Computed values

- Si(001)-(2×1):H surface with SB steps of the nonrebonded type, bare only at the reaction site, reaction GeCl2(g) → GeCl2* (addition to dangling bonds; the Ge atom bridges the two sites) at two neighbouring atoms of a step's edge (bare Si and bare Si), 4.73 nm² cell: r2SCAN+rVV10 (remark: not checked against measurements; one of the step's bonds has already formed) adsorption energy before reaction (negative if bound) -1.35 eV
- amorphous SiO2 with a surface OH concentration of 4.1 × 10¹⁴ cm⁻², etch step (*O)2SiF2 + H2O(g) → (*O)SiF2(OH) + *OH (H2O breaking the Si-O back bond; once the site has reacted with 1 HF), at a site where one Si atom starts bonded to F at 1.57, F at 1.58, O at 1.59, O at 1.61 Å, 1.45 nm² cell: RPBE//r2SCAN+rVV10 (remark: not checked against measurements; one patch of a glass that a learned potential made; one site of one small amorphous model; the surface is metastable, as it has a lower form) adsorption energy before reaction (negative if bound) -0.33 eV, reaction energy (from the separated reactants to the product) 0.31 eV, reaction energy (from the separated reactants to the product, at the best site found) -0.13 eV
- Si0.5Ge0.5(100)-(2×1):Cl (one Cl per dimer atom), etch step (*Ge)2(*SiCl)GeCl + HCl(g) → (*Ge)(*SiCl)GeCl2 + *GeH (HCl breaking the Ge-Ge back bond), at the Ge that starts bonded to Cl at 2.16, Ge at 2.44, Ge at 2.45 and Si at 2.47 Å, whose 2.45 Å bond breaks, 1.22 nm² cell: rev-vdW-DF2//r2SCAN+rVV10 (remark: not checked against measurements; one random arrangement of the alloy) adsorption energy before reaction (negative if bound) -0.15 eV, reaction energy (from the separated reactants to the product) 0.27 eV